DFT results

Compound  System  Method  Remark  Net s spin on the atom (in its PAW sphere) [electrons]  Net p spin on the atom (in its PAW sphere) [electrons]
InGaZnO4 in the amorphous phase  O atom (neighbours Ga at 1.89 Å (which has 3 O), Zn at 1.99 Å (4 O), Zn at 2.04 Å (4 O), In at 2.25 Å (5 O); 2.82 Å from the defect) at an O vacancy holding one H (charge 0; as H on metal; the missing O was bonded to 1 In, 1 Ga and 2 Zn; nearest metals Ga at 2.0 Å, Zn at 2.2 Å, In at 2.3 Å, Zn at 2.4 Å and In at 3.5 Å)  LAK on r2SCAN geometries  a learned potential made the glass; it may ionize in a larger cell; this form is never the stable one in HSE06  0.014  0.060